Simulation summary

monoclinic Tl₂OsCl₄F₂ (C2/m, #12) was studied in r2SCAN+rVV10, where its magnetic moment per atom equals 0.00 μB per atom.
Within r2SCAN+rVV10, orthorhombic La₃N₂Cl₃ (Cmcm, #63) is found to have a number of electrons in occupied 3p states per Cl atom of 5.4 and a centre of gravity of the occupied Cl 3p states with respect to the top of the valence band of -4.10 eV.